Calculated properties

Within r2SCAN meta-GGA, Ti on Hf's site in a stack of amorphous HfO2 between TiN(001) electrodes with 5.2 more O per nm² (9.6 Å from the electrode's outer plane at interface 2, in the amorphous HfO2, at a site bonded to 7 O, 8.6×10¹³ per cm²) (remark: one site in one model; not checked against measurements) is found to have a formation energy at the electrode's Fermi level (against hcp Ti and hcp Hf) of 1.62 eV.